crystal & symmetry & system & theory & remark & result \\
\hline
Au2 Co1 In1 P7 & #11 & - & PBE & - & lattice parameter a 6.314 Å; unit-cell parameter b 10.73 Å; cell length c 6.345 Å; β angle of the conventional unit cell 108.5 ° \\
Ag1 Ba1 In2 Pd1 & #107 & - & LAK & doubtful: it includes the strain energy of another functional's geometry & formation enthalpy -0.4 eV atom⁻¹ \\
ordered In$_{0.75}$Ga$_{0.25}$Se$_{0.75}$S$_{0.25}$ & #156 & - & HSE06@PBE & - & computed min. direct gap 1.111 eV \\
ordered Ge$_{0.25}$Si$_{0.75}$O$_{2}$ & #5 & keeping the SnSi$_{3}$O$_{8}$ lattice & LAK & - & computed min. direct gap 5.312 eV \\
S2 Se1 Ti3 & #8 & +0.8% axial strain in the [100] direction & PBEsol & - & lattice parameter a 8.694 Å; unit-cell parameter b 3.260 Å; cell length c 6.529 Å; crystal density 5.250 g cm⁻³; average nearest-neighbor distance 2.454 Å; min. S–1NN distance 2.422 Å \\
wurtzite-stannite silver zinc tin sulfide & - & - & r²SCAN & - & computed min. direct gap 0.816 eV \\
WNbCo4 & F-43m & - & PBEsol & - & DOS near E$_{F}$ (about ±0.2 eV) 1.684 states/eV per atom; spin polarization near the Fermi level -7.49 %; maximum atom-resolved spin moment 0.196 Bohr magnetons \\
Hf2TaGeO8 & Pmm2 & - & PBE & - & computed band gap 0.0 eV \\